compound  system  theory  remark  result
P4mm KNbO₃(001) slab between two NbO₂-terminated SrNbO₃(001) electrodes held at the same potential  17 cation planes thick, ending in KO, cubic perovskite SrNbO3 strained to fit the film, abrupt single-domain model, polarity named as it started, at the interface that the polarization points away from  r2SCAN+rVV10  not checked against measurements; the film lost most of its polarization as it relaxed  d(outermost film cations–first electrode plane) 2.20 Å; rumpling of the electrode's first atomic plane 0.25 Å; total Bader charge in the interface-side half of the electrode slab 2.54 e/nm²; avg. Bader charge, outermost film O -1.20 e; maximum O–cation rumpling at the film's termination (positive for O outward) 0.19 Å
wurtzite AlN (0001) film sandwiched between short-circuited SrO-terminated SrNbO₃(001) electrodes  8 cation planes thick, cubic perovskite SrNbO3 strained to fit the film, abrupt single-domain model, at the interface that the polarization points toward  r2SCAN+rVV10  not checked against measurements; the electrode is strained by up to 5.7%; an electrode reconstructed  d(outermost film cations–first electrode plane) 2.40 Å; rumpling of the electrode's first atomic plane 1.14 Å; total Bader charge in the interface-side half of the electrode slab -3.48 e/nm²; avg. Bader charge, outermost film N -2.40 e; maximum N–cation rumpling at the film's termination (positive for N outward) -0.32 Å
tetragonal (P4mm) PbTiO₃(001) sandwiched between short-circuited Pt(001) electrodes  17 cation planes thick, ending in TiO2, at -3% biaxial strain, fcc Pt strained to fit the film, abrupt single-domain model, at the interface that the polarization points toward  r2SCAN+rVV10  not checked against measurements  d(outermost film cations–first electrode plane) 2.19 Å; rumpling of the electrode's first atomic plane 0.00 Å; total Bader charge in the interface-side half of the electrode slab -3.11 e/nm²; avg. Bader charge, outermost film O -1.20 e; maximum O–cation rumpling at the film's termination (positive for O outward) -0.61 Å
wurtzite Al₀.₆₇Sc₀.₃₃N(0001) film sandwiched between two Pt(110) electrodes under short-circuit boundary conditions  8 cation planes thick, ordered alloy with zigzag chains of the rarer cation, fcc Pt strained to fit the film, abrupt single-domain model, at the interface that the polarization points toward  r2SCAN+rVV10  not checked against measurements; the electrode is strained by up to 6.5%  d(outermost film cations–first electrode plane) 2.09 Å; rumpling of the electrode's first atomic plane 0.42 Å; total Bader charge in the interface-side half of the electrode slab -5.49 e/nm²; avg. Bader charge, outermost film N -2.14 e; maximum N–cation rumpling at the film's termination (positive for N outward) -0.47 Å
shorted parallel-plate capacitor made of (0001)-oriented WZ AlN and (100)-oriented, oxygen-terminated RuO₂ electrodes  8 cation planes thick, rutile RuO2 strained to fit the film, single domain, at the interface that the polarization points toward  r2SCAN+rVV10  not checked against measurements; an electrode reconstructed; an interface reacted  d(outermost film cations–first electrode plane) 1.19 Å; rumpling of the electrode's first atomic plane 2.61 Å; total Bader charge in the interface-side half of the electrode slab -7.15 e/nm²; avg. Bader charge, outermost film N -2.33 e; maximum N–cation rumpling at the film's termination (positive for N outward) 1.31 Å
a shorted capacitor of tetragonal (P4mm) PbTiO3 (001) between SrO-ended SrRuO3(001) electrodes  17 cation planes thick, ending in TiO2, at -1% biaxial strain, cubic perovskite SrRuO3 strained to fit the film, abrupt single-domain model, at the interface that the polarization points away from  r2SCAN+rVV10  not checked against measurements  d(outermost film cations–first electrode plane) 2.08 Å; rumpling of the electrode's first atomic plane 0.22 Å; total Bader charge in the interface-side half of the electrode slab 2.29 e/nm²; avg. Bader charge, outermost film O -1.28 e; maximum O–cation rumpling at the film's termination (positive for O outward) 0.23 Å
orthorhombic (Pca2_1) Hf₀.₅Zr₀.₅O₂(001) ferroelectric capacitor with W(110) electrodes at zero bias  8 cation planes thick, ordered alloy, bcc W strained to fit the film, abrupt single-domain model, polarization counted from cubic fluorite, with Ta in place of all the outermost cations and 1/2 O added for each outermost cation at its top interface, polarized away from the top interface, at the interface that the polarization points away from  r2SCAN+rVV10  not checked against measurements; the film reconstructed here  d(outermost film cations–first electrode plane) 2.78 Å; rumpling of the electrode's first atomic plane 0.32 Å; total Bader charge in the interface-side half of the electrode slab 5.00 e/nm²; avg. Bader charge, outermost film O -1.21 e; maximum O–cation rumpling at the film's termination (positive for O outward) 1.44 Å
orthorhombic (Pca2_1) ZrO₂(001) ferroelectric capacitor with Mo(110) electrodes at zero bias  8 cation planes thick, bcc Mo strained to fit the film, abrupt single-domain model, polarization counted from cubic fluorite, at the interface that the polarization points away from  r2SCAN+rVV10  not checked against measurements  d(outermost film cations–first electrode plane) 2.79 Å; rumpling of the electrode's first atomic plane 0.28 Å; total Bader charge in the interface-side half of the electrode slab 3.06 e/nm²; avg. Bader charge, outermost film O -1.25 e; maximum O–cation rumpling at the film's termination (positive for O outward) 1.49 Å
wurtzite GaN(0001) film sandwiched between two Ni(111) electrodes under short-circuit boundary conditions  8 cation planes thick, fcc Ni strained to fit the film, abrupt single-domain model, at the interface that the polarization points toward  r2SCAN+rVV10  not checked against measurements; the film reconstructed here  d(outermost film cations–first electrode plane) 2.24 Å; rumpling of the electrode's first atomic plane 0.14 Å; total Bader charge in the interface-side half of the electrode slab -1.94 e/nm²; mean magnetic moment in the electrode's first plane 0.56 μB; avg. Bader charge, outermost film N -1.55 e; maximum N–cation rumpling at the film's termination (positive for N outward) -0.70 Å
wurtzite AlN(0001) film sandwiched between two Pt(111) electrodes under short-circuit boundary conditions  6 cation planes thick, fcc Pt strained to fit the film, abrupt single-domain model, at the interface that the polarization points away from  r2SCAN+rVV10  not checked against measurements; an electrode reconstructed  d(outermost film cations–first electrode plane) 2.64 Å; rumpling of the electrode's first atomic plane 0.34 Å; total Bader charge in the interface-side half of the electrode slab 1.27 e/nm²; avg. Bader charge, outermost film N -1.94 e; maximum N–cation rumpling at the film's termination (positive for N outward) 0.53 Å
a shorted capacitor of wurtzite Al0.67Sc0.33N (0001) between Al(111) electrodes  8 cation planes thick, ordered alloy with zigzag chains of the rarer cation, fcc Al strained to fit the film, abrupt single-domain model, with 1 N added for each outermost cation at its top interface, polarized toward the top interface, at the interface that the polarization points toward  r2SCAN+rVV10  not checked against measurements; an electrode reconstructed  d(outermost film cations–first electrode plane) 3.05 Å; rumpling of the electrode's first atomic plane 3.05 Å; total Bader charge in the interface-side half of the electrode slab 20.96 e/nm²; avg. Bader charge, outermost film N -2.30 e; maximum N–cation rumpling at the film's termination (positive for N outward) 1.99 Å
wurtzite-structured Al₀.₇₅Sc₀.₂₅N(0001) thin film with zirconium (0001) top and bottom electrodes shorted together  8 cation planes thick, ordered alloy with zigzag chains of the rarer cation, hcp Zr strained to fit the film, single domain, at the interface that the polarization points toward  r2SCAN+rVV10  not checked against measurements; an interface reacted  d(outermost film cations–first electrode plane) 2.45 Å; rumpling of the electrode's first atomic plane 0.30 Å; total Bader charge in the interface-side half of the electrode slab 2.12 e/nm²; avg. Bader charge, outermost film N -2.29 e; maximum N–cation rumpling at the film's termination (positive for N outward) -0.34 Å
a shorted capacitor of polar (Pca21) Hf0.5Zr0.5O2 (001) between Ag(111) electrodes  8 cation planes thick, ordered alloy, fcc Ag strained to fit the film, abrupt single-domain model, polarization counted from cubic fluorite, at the interface that the polarization points toward  r2SCAN+rVV10  not checked against measurements  d(outermost film cations–first electrode plane) 2.70 Å; rumpling of the electrode's first atomic plane 0.24 Å; total Bader charge in the interface-side half of the electrode slab -1.83 e/nm²; avg. Bader charge, outermost film O -1.28 e; maximum O–cation rumpling at the film's termination (positive for O outward) 0.31 Å
short-circuited NiSi₂(001)/HfO₂(001)/NiSi₂(001) capacitor with a ferroelectric Pca2_1 film and Si-terminated electrodes  8 cation planes thick, fluorite-type NiSi2 strained to fit the film, abrupt single-domain model, polarization counted from cubic fluorite, at the interface that the polarization points away from  r2SCAN+rVV10  not checked against measurements; the electrode is strained by up to 6.7%; an electrode reconstructed  d(outermost film cations–first electrode plane) 2.83 Å; rumpling of the electrode's first atomic plane 0.11 Å; total Bader charge in the interface-side half of the electrode slab 4.00 e/nm²; avg. Bader charge, outermost film O -1.48 e; maximum O–cation rumpling at the film's termination (positive for O outward) 1.23 Å
a shorted capacitor of tetragonal (P4mm) BaTiO3 (001) between SrO-ended SrRuO3(001) electrodes  17 cation planes thick, ending in TiO2, cubic perovskite SrRuO3 strained to fit the film, abrupt single-domain model, with Hf in place of all the outermost cations at its top interface, polarized toward the top interface, at the interface that the polarization points toward  r2SCAN+rVV10  not checked against measurements  d(outermost film cations–first electrode plane) 2.09 Å; rumpling of the electrode's first atomic plane 0.16 Å; total Bader charge in the interface-side half of the electrode slab 0.02 e/nm²; avg. Bader charge, outermost film O -1.37 e; maximum O–cation rumpling at the film's termination (positive for O outward) -0.13 Å
(001)-oriented m-HfO₂ (P21/c) between two tungsten (110) electrodes shorted to each other  8 cation planes thick, clamped to the polar phase's lattice, twofold axis a along the polar phase's long axis, bcc W strained to fit the film, abrupt single-domain model, at the narrower of its two interfaces  r2SCAN+rVV10  not checked against measurements; the film reconstructed here  d(outermost film cations–first electrode plane) 2.76 Å; rumpling of the electrode's first atomic plane 0.28 Å; total Bader charge in the interface-side half of the electrode slab 1.42 e/nm²; avg. Bader charge, outermost film O -1.27 e; maximum O–cation rumpling at the film's termination (positive for O outward) 1.17 Å
a shorted capacitor of polar (Pca21) HfO2 (001) between Au(111) electrodes  8 cation planes thick, fcc Au strained to fit the film, abrupt single-domain model, polarization counted from cubic fluorite, at the interface that the polarization points toward  r2SCAN+rVV10  not checked against measurements; an electrode reconstructed; the film reconstructed here  d(outermost film cations–first electrode plane) 2.69 Å; rumpling of the electrode's first atomic plane 0.48 Å; total Bader charge in the interface-side half of the electrode slab -2.34 e/nm²; avg. Bader charge, outermost film O -1.26 e; maximum O–cation rumpling at the film's termination (positive for O outward) 0.44 Å
short-circuited CoSi₂(001)/Hf₀.₅Zr₀.₅O₂(001)/CoSi₂(001) capacitor with a ferroelectric Pca2_1 film and Si-terminated electrodes  6 cation planes thick, ordered alloy, fluorite-type CoSi2 strained to fit the film, abrupt single-domain model, polarization counted from cubic fluorite, at the interface that the polarization points toward  r2SCAN+rVV10  not checked against measurements; the electrode is strained by up to 5.1%  d(outermost film cations–first electrode plane) 2.31 Å; rumpling of the electrode's first atomic plane 0.07 Å; total Bader charge in the interface-side half of the electrode slab 1.60 e/nm²; avg. Bader charge, outermost film O -1.49 e; maximum O–cation rumpling at the film's termination (positive for O outward) 0.62 Å
orthorhombic (Pca2_1) ZrO₂(001) ferroelectric capacitor with Cu(111) electrodes at zero bias  8 cation planes thick, fcc Cu strained to fit the film, abrupt single-domain model, polarization counted from cubic fluorite, at the interface that the polarization points away from  r2SCAN+rVV10  not checked against measurements  d(outermost film cations–first electrode plane) 2.88 Å; rumpling of the electrode's first atomic plane 0.32 Å; total Bader charge in the interface-side half of the electrode slab 2.42 e/nm²; avg. Bader charge, outermost film O -1.25 e; maximum O–cation rumpling at the film's termination (positive for O outward) 1.32 Å
a shorted capacitor of wurtzite GaN (0001) between Ti-ended TiC(111) electrodes  8 cation planes thick, rock-salt TiC strained to fit the film, abrupt single-domain model, at the interface that the polarization points away from  r2SCAN+rVV10  not checked against measurements  d(outermost film cations–first electrode plane) 2.66 Å; rumpling of the electrode's first atomic plane 0.00 Å; total Bader charge in the interface-side half of the electrode slab 5.57 e/nm²; avg. Bader charge, outermost film N -1.66 e; maximum N–cation rumpling at the film's termination (positive for N outward) 0.64 Å
orthorhombic (Pca2_1) Hf₀.₅Zr₀.₅O₂(111) ferroelectric capacitor with Ru(0001) electrodes at zero bias  6 cation planes thick, ordered alloy, hcp Ru strained to fit the film, abrupt single-domain model, polarization counted from cubic fluorite, with Nb in place of all the outermost cations and 1/2 O added for each outermost cation at its top interface, polarized away from the top interface, at the interface that the polarization points away from  r2SCAN+rVV10  not checked against measurements; the film reconstructed here  d(outermost film cations–first electrode plane) 3.56 Å; rumpling of the electrode's first atomic plane 0.09 Å; total Bader charge in the interface-side half of the electrode slab 2.39 e/nm²; avg. Bader charge, outermost film O -1.10 e; maximum O–cation rumpling at the film's termination (positive for O outward) 1.85 Å
short-circuited TiB₂(0001)/AlN(0001)/TiB₂(0001) capacitor with a wurtzite film and B-terminated electrodes  8 cation planes thick, AlB2-type TiB2 strained to fit the film, abrupt single-domain model, at the interface that the polarization points toward  r2SCAN+rVV10  not checked against measurements  d(outermost film cations–first electrode plane) 2.22 Å; rumpling of the electrode's first atomic plane 0.01 Å; total Bader charge in the interface-side half of the electrode slab -6.55 e/nm²; avg. Bader charge, outermost film N -2.39 e; maximum N–cation rumpling at the film's termination (positive for N outward) -0.62 Å
a shorted capacitor of polar (Pca21) Hf0.5Zr0.5O2 (001) between Ni(110) electrodes  8 cation planes thick, ordered alloy, fcc Ni strained to fit the film, abrupt single-domain model, polarization counted from cubic fluorite, at the interface that the polarization points away from  r2SCAN+rVV10  not checked against measurements  d(outermost film cations–first electrode plane) 2.66 Å; rumpling of the electrode's first atomic plane 0.20 Å; total Bader charge in the interface-side half of the electrode slab 2.49 e/nm²; mean magnetic moment in the electrode's first plane 0.86 μB; avg. Bader charge, outermost film O -1.22 e; maximum O–cation rumpling at the film's termination (positive for O outward) 1.52 Å
metal–ferroelectric–metal stack (P4mm BaTiO₃ (001) film, RhAl (001) electrodes with Rh termination, short-circuited)  16 cation planes thick, ending in TiO2 below and BaO above, CsCl-type RhAl strained to fit the film, abrupt single-domain model, polarized toward the top interface, reached by spontaneous reversal from the opposite polarity, at the interface that the polarization points toward  r2SCAN+rVV10  not checked against measurements; the electrode is strained by up to 5.7%  d(outermost film cations–first electrode plane) 3.02 Å; rumpling of the electrode's first atomic plane 0.05 Å; total Bader charge in the interface-side half of the electrode slab -1.95 e/nm²; avg. Bader charge, outermost film O -1.23 e; maximum O–cation rumpling at the film's termination (positive for O outward) -0.14 Å
metal–ferroelectric–metal stack (P4mm PbTiO₃ (001) film, RhAl (001) electrodes with Rh termination, short-circuited)  16 cation planes thick, ending in TiO2 below and PbO above, CsCl-type RhAl strained to fit the film, abrupt single-domain model, polarized toward the top interface, at the interface that the polarization points away from  r2SCAN+rVV10  not checked against measurements; the electrode is strained by up to 7.8%  d(outermost film cations–first electrode plane) 2.37 Å; rumpling of the electrode's first atomic plane 0.00 Å; total Bader charge in the interface-side half of the electrode slab 2.58 e/nm²; avg. Bader charge, outermost film O -1.14 e; maximum O–cation rumpling at the film's termination (positive for O outward) 0.33 Å
metal–insulator–metal stack (P42/nmc HfO₂ (100) film, CoSi₂ (001) electrodes with Si termination, short-circuited)  8 cation planes thick, clamped to the polar phase's lattice, pseudocubic indices, fourfold axis in the plane along the polar phase's long axis, fluorite-type CoSi2 strained to fit the film, abrupt single-domain model, at the narrower of its two interfaces  r2SCAN+rVV10  not checked against measurements; the electrode is strained by up to 5.6%; the film's middle turned polar; the film reconstructed here  d(outermost film cations–first electrode plane) 2.46 Å; rumpling of the electrode's first atomic plane 0.11 Å; total Bader charge in the interface-side half of the electrode slab 2.66 e/nm²; avg. Bader charge, outermost film O -1.48 e; maximum O–cation rumpling at the film's termination (positive for O outward) 0.83 Å
shorted parallel-plate capacitor made of (0001)-oriented WZ Al₀.₇₅Y₀.₂₅N and (111)-oriented, niobium-terminated NbN electrodes  single-domain film 8 cation planes thick, atomically sharp contacts, less abundant cation ordered in zigzag chains, rock-salt NbN strained to match the film, interface at the head of the polarization vector  r2SCAN+rVV10  not checked against measurements; the electrode is strained by up to 7.4%; an electrode reconstructed  d(outermost film cations–first electrode plane) 2.54 Å; rumpling of the electrode's first atomic plane 0.14 Å; total Bader charge in the interface-side half of the electrode slab -1.15 e/nm²; avg. Bader charge, outermost film N -2.28 e; maximum N–cation rumpling at the film's termination (positive for N outward) 0.03 Å
shorted capacitor of wurtzite Al0.67Sc0.33N (0001) on Ti-ended TiN(111) and under Al(111)  8 cation planes thick, ordered alloy with zigzag chains of the rarer cation, rock-salt TiN and fcc Al strained to fit the film, abrupt single-domain model, polarized away from the top interface, at the interface that the polarization points away from  r2SCAN+rVV10  not checked against measurements; the bottom electrode is strained by up to 5.6%; an electrode reconstructed  d(outermost film cations–first electrode plane) 2.59 Å; rumpling of the electrode's first atomic plane 0.85 Å; total Bader charge in the interface-side half of the electrode slab 5.89 e/nm²; avg. Bader charge, outermost film N -2.28 e; maximum N–cation rumpling at the film's termination (positive for N outward) 0.58 Å
shorted parallel-plate capacitor made of (0001)-oriented WZ Al₀.₆₇Sc₀.₃₃N and (001)-oriented, aluminum-terminated RhAl electrodes  8 cation planes thick, ordered alloy with zigzag chains of the rarer cation, CsCl-type RhAl strained to fit the film, abrupt single-domain model, at the interface that the polarization points away from  r2SCAN+rVV10  not checked against measurements; the electrode is strained by up to 5.3%  d(outermost film cations–first electrode plane) 2.48 Å; rumpling of the electrode's first atomic plane 0.47 Å; total Bader charge in the interface-side half of the electrode slab 6.83 e/nm²; avg. Bader charge, outermost film N -2.28 e; maximum N–cation rumpling at the film's termination (positive for N outward) 0.66 Å
MoSi₂(110)/w-GaN(0001)/MoSi₂(110) heterostructure under short-circuit boundary conditions  8 cation planes thick, tetragonal MoSi2 strained to fit the film, single domain, at the interface that the polarization points away from  r2SCAN+rVV10  not checked against measurements; the electrode is strained by up to 5.8%; an electrode reconstructed; an interface reacted  d(outermost film cations–first electrode plane) 2.77 Å; rumpling of the electrode's first atomic plane 1.37 Å; total Bader charge in the interface-side half of the electrode slab 5.46 e/nm²; avg. Bader charge, outermost film N -1.70 e; maximum N–cation rumpling at the film's termination (positive for N outward) 0.81 Å
orthorhombic (Pca2_1) HfO₂(001) ferroelectric capacitor with N-terminated WN(0001) electrodes at zero bias  8 cation planes thick, NiAs-type WN strained to fit the film, abrupt single-domain model, polarization counted from cubic fluorite, at the interface that the polarization points toward  r2SCAN+rVV10  not checked against measurements; the electrode is strained by up to 6.7%; an electrode reconstructed; the film reconstructed here  d(outermost film cations–first electrode plane) 2.17 Å; rumpling of the electrode's first atomic plane 0.58 Å; total Bader charge in the interface-side half of the electrode slab -3.49 e/nm²; avg. Bader charge, outermost film O -1.26 e; maximum O–cation rumpling at the film's termination (positive for O outward) -0.03 Å
ZrO₂(001) thin-film capacitor (polar Pca21 phase, VO₂-terminated SrVO₃(001) electrodes, short-circuited)  8 cation planes thick, cubic perovskite SrVO3 strained to fit the film, abrupt single-domain model, polarization counted from cubic fluorite, at the interface that the polarization points toward  r2SCAN+rVV10  not checked against measurements; the electrode is strained by up to 6.3%; an electrode reconstructed  d(outermost film cations–first electrode plane) 1.87 Å; rumpling of the electrode's first atomic plane 0.57 Å; total Bader charge in the interface-side half of the electrode slab -3.14 e/nm²; avg. Bader charge, outermost film O -1.29 e; maximum O–cation rumpling at the film's termination (positive for O outward) 0.06 Å